First-principles data

BiSeI (space group Pnma, orthorhombic), (010) face, 4.2 Å slab
functional: PBEsol
VBM depth below vacuum: 6.06 eV
measured: BiSeI (Pnma): ionisation energy = 6.3 eV (approximate; BiOI contamination observed on sample surface)

Sc2Se3 (space group R-3m), sheet, 3 layers
functional: r2SCAN+rVV10
VBM depth below vacuum: 6.65 eV

ZnSnO₃ (space group Pnc2, orthorhombic), (010) face, 3.9 Å slab
functional: HISS
VBM depth below vacuum: 7.71 eV

BeCuGaSe₃ (space group Cm, monoclinic), (010) face, 7.7 Å slab
functional: r2SCAN
VBM depth below vacuum: 5.41 eV

RbK₂SnSb₃ (space group Cm, monoclinic), (010) face, 4.3 Å slab
functional: HSE06
VBM depth below vacuum: 3.28 eV

Sr₂Sb₂Te (space group I4/mmm, tetragonal), (101) face, 4.2 Å slab
functional: MS0
VBM depth below vacuum: 3.42 eV

ordered In₀.₂Al₀.₈P₀.₂Sb₀.₈ (space group I-4, tetragonal), (100) face, 19.2 Å slab
functional: WC
VBM depth below vacuum: 4.85 eV

ordered PbS₀.₂₅Se₀.₅Te₀.₂₅ (space group P4/mmm, tetragonal), (110) face, 9.2 Å slab
functional: r2SCAN
VBM depth below vacuum: 4.39 eV

BaTlSb (space group P6₃mc, hexagonal), (10-10) face, 8.4 Å slab
functional: HSE06
VBM depth below vacuum: 3.28 eV

Cs₃IrF₆ (space group C2/m, monoclinic), (010) face, 12.8 Å slab
functional: PBEsol
VBM depth below vacuum: 3.52 eV

CuSiAsS (space group R3m, rhombohedral), (11-20) face, 7.5 Å slab
functional: HISS
VBM depth below vacuum: 6.10 eV

In₅N₂PAs₂ (space group Imm2, orthorhombic), (100) face, 3.9 Å slab
functional: HSE06
VBM depth below vacuum: 5.82 eV

SrCl₄ (space group P-1, triclinic), (100) face, 15.3 Å slab
functional: r2SCAN
VBM depth below vacuum: 7.59 eV

Sr2YTaO6 (space group P21/c), (010) surface, 11.7 Å film
functional: r2SCAN
VBM depth below vacuum: 5.81 eV

EuHBr (space group P4/nmm, tetragonal), (100) face, 6.1 Å slab
functional: HISS
VBM depth below vacuum: 4.28 eV

ordered InSe₀.₇₅S₀.₂₅ (space group P2/m, monoclinic), atomically thin sheet, 2-layer
functional: r2SCAN+D3(BJ)
VBM depth below vacuum: 5.98 eV